Task: estimate the HSE06-D3(BJ)//r2SCAN+rVV10 result for the reaction O-H* + Hf(OtBu)4 → O-Hf(OtBu)3* + tBuOH (Hf(OtBu)4 = tetrakis(tert-butoxo)hafnium) at a full inhibitor layer of trimethoxy(propyl)silane (bound by Si(nPr)(OMe)3 + H* → SiC5H13O2* + CH4O; 2.8 per nm²) on amorphous SiO₂ surface with an OH density of 4.1 nm⁻² (lateral cell area: 1.45 nm²) (remark: not checked against measurements; from a constrained structure, not a true saddle; one patch of a glass that a learned potential made; the slab has a lower form).
Answer: transition-state energy (relative to the separated reactants) 4.18 eV and activation barrier (from the adsorbed state) 5.06 eV